We ran r²SCAN on Rh₂S₃ (dirhodium trisulfide) [Pbcn] (600 K) and found that its a-axis lattice thermal conductivity is 8.3 W/m-K, its κ_lat (b axis) is 11 W/m-K and its c-axis phonon thermal conductivity kph is 10 W/m-K.
We ran HSE06 with spin–orbit coupling on p-type conduction in Ba₂CaGa₂P₄ [C2/m] and found that its S at carrier concentration 1e+18 cm⁻³ and T = 300 K is 620 uV/K, its S at carrier concentration 1e+19 cm⁻³ and T = 300 K is 422 uV/K, its S at carrier concentration 1e+20 cm⁻³ and T = 300 K is 230 uV/K and its S at carrier concentration 1e+21 cm⁻³ and T = 300 K is 59 uV/K.
When Ba₈Bi₄O₁₇ [Cm] is calculated with r²SCAN, the maximum clamped-ion Pockels coefficient is 8.76 pm/V.
When V₃O₅ (trivanadium pentoxide) [P2/c] is calculated with r2SCAN+U (remark: without LO-TO splitting), the ω_max(Γ) is 745 cm^-1.